DFT results

Q: What does HSE06 on r²SCAN geometries give for an O atom (bonded to 2 In and 1 Ga; 3.40 Å from the defect) at interstitial H (charge -1; as H on metal; nearest metals Ga at 1.5 Å, Ga at 3.6 Å, Ga at 3.6 Å and Zn at 3.9 Å) in amorphous InGaZnO4 of low density (4.75 g/cm³) (remark: such values missed their lab check; a learned potential made the glass; usually not the lowest form at this charge; the sign means little, as η is near 1)?
A: The quadrupole coupling C_Q of ¹⁷O is -4.31 MHz.

Q: What does LAK on r²SCAN geometries give for an O atom (bonded to 3 In and 1 Zn; 3.02 Å from the defect) at interstitial H (charge -1; as a hydroxyl; nearest metals In at 2.6 Å, In at 2.7 Å, In at 2.7 Å, In at 2.8 Å and In at 2.9 Å) in amorphous indium gallium zinc oxide with an atomic ratio of In:Ga:Zn = 10:1:1 (remark: such values missed their lab check; a learned potential made the glass; it may ionize in a larger cell; metals trap two of the electrons, and in HSE06 such forms are almost never as stable as charge +1)?
A: The quadrupole coupling C_Q of ¹⁷O is -2.70 MHz.

Q: What does LAK on r²SCAN geometries give for an O atom (bonded to 2 In, 1 Ga and 1 Zn at 1.91 to 2.39 Å) in amorphous In-Ga-Zn oxide (In:Ga:Zn = 2:2:1) (defect-free, quenched sample 1) (remark: such values missed their lab check; a learned potential made the glass)?
A: The quadrupole coupling C_Q of ¹⁷O is -1.72 MHz.

Q: What does LAK on r²SCAN geometries give for an O atom (bonded to 3 In and 1 Zn at 2.02 to 2.21 Å) in amorphous indium gallium zinc oxide with an atomic ratio of In:Ga:Zn = 2:1:1 (defect-free, quenched sample 1) (remark: such values missed their lab check; a learned potential made the glass)?
A: The quadrupole coupling C_Q of ¹⁷O is 1.83 MHz.